First-principles data

Formula	Symmetry	Case	Theory	Calculated min. direct gap [eV]	expt.
orthorhombic ordered Si0.5Sn0.5	Pmm2	-	HSE06 hybrid DFT	0.363	-
monoclinic BaS2Sn(010)	P2_1/c	thickness t = 6.0 Å	r2SCAN meta-GGA	2.332	bulk BaS2Sn (monoclinic, P21/c): band gap 2.4 eV
alpha-Bi2O3(010)	P2_1/c	thickness t = 12.1 Å	HSE06@PBE	3.435	bulk Bi2O3 (β, tetragonal, P-421c): band gap 2.58 eV
trigonal AlAsIn2P2(11-20)	P3m1	thickness t = 4.2 Å	HSE06@PBE	2.687	-